First-principles data

When Bi$_{Pb}$ (site 2 of 2) in hexagonal lead(II) oxide in P6$_3$mc, No. 186 (1 in every 16 substituted) is calculated with rVV10, the substitution energy E$_{sub}$ is 0.87 eV.